First-principles data

CsTbSiS4 [P212121] by r2SCAN+rVV10 => density of states effective mass for electrons 3.0 m0, N_c at 300 K 1.3e+20 cm^-3, CB1–CB2 separation 0.00 eV, hole effective mass 2.2 m0, hole density-of-states effective mass 4.7 m0, 300 K effective density of valence-band states N_V 2.5e+20 cm^-3
InAuTe₂ [I4̄2m, tetragonal] by r2SCAN+rVV10 => density of states effective mass for electrons 0.28 m0, N_c at 300 K 3.7e+18 cm^-3, CB1–CB2 separation 1.13 eV, hole effective mass 0.46 m0, hole density-of-states effective mass 1.8 m0, 300 K effective density of valence-band states N_V 6e+19 cm^-3
C₇H₁₃N₃O₃ [P2₁, monoclinic] by r2SCAN+rVV10 => density of states effective mass for electrons 3.2 m0, N_c at 300 K 1.4e+20 cm^-3, CB1–CB2 separation 0.20 eV, hole effective mass 5.6 m0, hole density-of-states effective mass 6.3 m0, 300 K effective density of valence-band states N_V 4e+20 cm^-3
HfSrO₃ [Imma, orthorhombic] by r2SCAN meta-GGA => density of states effective mass for electrons 0.75 m0, N_c at 300 K 1.6e+19 cm^-3, CB1–CB2 separation 0.18 eV, hole effective mass 2.4 m0, hole density-of-states effective mass 5.1 m0, 300 K effective density of valence-band states N_V 2.9e+20 cm^-3
CmSb5O12 [R-3m] by r2SCAN meta-GGA => density of states effective mass for electrons 4.0 m0, N_c at 300 K 2e+20 cm^-3, energy of the next same-spin conduction band above the lowest conduction band 0.45 eV, opposite-spin CB edge relative to the overall CB minimum 0.02 eV, hole effective mass 4.8 m0, hole density-of-states effective mass 8.2 m0
MgAl(HPO4)(PO4)·2H2O [P21] by r2SCAN meta-GGA => density of states effective mass for electrons 0.51 m0, N_c at 300 K 9.1e+18 cm^-3, CB1–CB2 separation 1.67 eV, hole effective mass 16 m0, hole density-of-states effective mass 17 m0, 300 K effective density of valence-band states N_V 1.7e+21 cm^-3
Al2Sn2S5 [Pna21] by r2SCAN meta-GGA => density of states effective mass for electrons 2.2 m0, N_c at 300 K 8e+19 cm^-3, CB1–CB2 separation 0.00 eV, hole effective mass 0.75 m0, hole density-of-states effective mass 1.6 m0, 300 K effective density of valence-band states N_V 4.9e+19 cm^-3
MoRbBr₆ [C2/c, monoclinic] by r2SCAN+U+rVV10 => density of states effective mass for electrons 0.48 m0, N_c at 300 K 8.4e+18 cm^-3, energy of the next same-spin conduction band above the lowest conduction band 0.00 eV, opposite-spin CB edge relative to the overall CB minimum 1.57 eV, hole effective mass 1.2 m0, hole density-of-states effective mass 3.0 m0
Y₂DyLi₃S₆ [C2/m, monoclinic] by r2SCAN meta-GGA => density of states effective mass for electrons 1.2 m0, N_c at 300 K 3.4e+19 cm^-3, CB1–CB2 separation 0.61 eV, hole effective mass 0.97 m0, hole density-of-states effective mass 2.7 m0, 300 K effective density of valence-band states N_V 1.1e+20 cm^-3
W₃TiK₂O₁₂ [R3̄m, rhombohedral] by r2SCAN meta-GGA => density of states effective mass for electrons 3.8 m0, N_c at 300 K 1.9e+20 cm^-3, CB1–CB2 separation 0.00 eV, hole effective mass 2.2 m0, hole density-of-states effective mass 8.9 m0, 300 K effective density of valence-band states N_V 6.7e+20 cm^-3
Cu₆IO₈Br [Fm3̄m, cubic] by r2SCAN meta-GGA => density of states effective mass for electrons 4.9 m0, N_c at 300 K 2.8e+20 cm^-3, energy of the next same-spin conduction band above the lowest conduction band 0.24 eV, hole effective mass 1.8 m0, hole density-of-states effective mass 1.9 m0, 300 K effective density of valence-band states N_V 6.5e+19 cm^-3
SnCrPdO₆ [P4₂nm, tetragonal] by r2SCAN meta-GGA => density of states effective mass for electrons 14 m0, N_c at 300 K 1.3e+21 cm^-3, energy of the next same-spin conduction band above the lowest conduction band 0.00 eV, hole effective mass 11 m0, hole density-of-states effective mass 15 m0, 300 K effective density of valence-band states N_V 1.4e+21 cm^-3
V₄LiO₁₀ [P1, triclinic] by r2SCAN+U => density of states effective mass for electrons 5.7 m0, N_c at 300 K 3.4e+20 cm^-3, energy of the next same-spin conduction band above the lowest conduction band 0.04 eV, hole effective mass 21 m0, hole density-of-states effective mass 15 m0, 300 K effective density of valence-band states N_V 1.4e+21 cm^-3
Mn₂ZnMgO₆ [R3, rhombohedral] by r2SCAN+U => density of states effective mass for electrons 6.1 m0, N_c at 300 K 3.8e+20 cm^-3, energy of the next same-spin conduction band above the lowest conduction band 0.18 eV, opposite-spin CB edge relative to the overall CB minimum 0.70 eV, hole effective mass 3.9 m0, hole density-of-states effective mass 7.8 m0
SnCoCaO₄ [Imma, orthorhombic] by r2SCAN+U => density of states effective mass for electrons 0.40 m0, N_c at 300 K 6.3e+18 cm^-3, energy of the next same-spin conduction band above the lowest conduction band 1.17 eV, hole effective mass 3.8 m0, hole density-of-states effective mass 9.5 m0, 300 K effective density of valence-band states N_V 7.4e+20 cm^-3
Cs2TcI2Br4 [I4/mmm] by r2SCAN+rVV10 => density of states effective mass for electrons 7.0 m0, N_c at 300 K 4.6e+20 cm^-3, energy of the next same-spin conduction band above the lowest conduction band 0.00 eV, hole effective mass 1.2 m0, hole density-of-states effective mass 3.1 m0, 300 K effective density of valence-band states N_V 1.3e+20 cm^-3
CuP₄Se₃I [Cmce, orthorhombic] by r2SCAN+rVV10 => density of states effective mass for electrons 1.5 m0, N_c at 300 K 4.7e+19 cm^-3, CB1–CB2 separation 0.31 eV, hole effective mass 1.3 m0, hole density-of-states effective mass 1.3 m0, 300 K effective density of valence-band states N_V 3.9e+19 cm^-3
RbCu2SnCl8 [P-1] by r2SCAN+rVV10 => density of states effective mass for electrons 9.6 m0, N_c at 300 K 7.4e+20 cm^-3, energy of the next same-spin conduction band above the lowest conduction band 1.43 eV, hole effective mass 5.8 m0, hole density-of-states effective mass 5.2 m0, 300 K effective density of valence-band states N_V 3e+20 cm^-3
Tl₃KF₆ [P2₁/c, monoclinic] by r2SCAN meta-GGA => density of states effective mass for electrons 2.7 m0, N_c at 300 K 1.1e+20 cm^-3, CB1–CB2 separation 0.00 eV, hole effective mass 4.7 m0, hole density-of-states effective mass 4.7 m0, 300 K effective density of valence-band states N_V 2.5e+20 cm^-3
Ag₅GeO₄ [P2₁/c, monoclinic] by r2SCAN meta-GGA => density of states effective mass for electrons 1.3 m0, N_c at 300 K 3.6e+19 cm^-3, CB1–CB2 separation 0.00 eV, hole effective mass 2.4 m0, hole density-of-states effective mass 3.0 m0, 300 K effective density of valence-band states N_V 1.3e+20 cm^-3
LaAgOS [P4/nmm] by r2SCAN meta-GGA => density of states effective mass for electrons 0.39 m0, N_c at 300 K 6.1e+18 cm^-3, CB1–CB2 separation 1.24 eV, hole effective mass 0.87 m0, hole density-of-states effective mass 1.7 m0, 300 K effective density of valence-band states N_V 5.4e+19 cm^-3
MgTlIO₆ [P312, trigonal] by r2SCAN meta-GGA => density of states effective mass for electrons 0.24 m0, N_c at 300 K 2.9e+18 cm^-3, CB1–CB2 separation 4.78 eV, hole effective mass 5.8 m0, hole density-of-states effective mass 19 m0, 300 K effective density of valence-band states N_V 2e+21 cm^-3
CsYSe₂O₈ [P3̄, trigonal] by r2SCAN meta-GGA => density of states effective mass for electrons 0.64 m0, N_c at 300 K 1.3e+19 cm^-3, CB1–CB2 separation 1.05 eV, hole effective mass 10 m0, hole density-of-states effective mass 17 m0, 300 K effective density of valence-band states N_V 1.7e+21 cm^-3
AlSiCN [P3m1, trigonal] by r2SCAN meta-GGA => density of states effective mass for electrons 1.3 m0, N_c at 300 K 3.7e+19 cm^-3, CB1–CB2 separation 0.80 eV, hole effective mass 1.1 m0, hole density-of-states effective mass 2.2 m0, 300 K effective density of valence-band states N_V 8.3e+19 cm^-3